DFT results

titanium disilicide (space group Cmcm), off-stoichiometric, +0.2 at.% Ti by RPBE + transition-state theory with r2SCAN vibrations (remark: the same calculation in r2SCAN missed its lab check on diffusion in compounds; leaves out a mechanism that could be faster; a lower path may exist) => E$_{a}$ of the net-transport (non-tracer) diffusivity of Ti along b at 300 °C 5.38 eV, base-10 logarithm of the net-transport diffusion coefficient of titanium along [010], as distinct from its tracer value, in cm²/s at 100 °C -68.3, base-10 logarithm of the net-transport diffusion coefficient of titanium along [010], as distinct from its tracer value, in cm²/s at 300 °C -43.1, base-10 logarithm of the net-transport diffusion coefficient of titanium along [010], as distinct from its tracer value, in cm²/s at 400 °C -36.1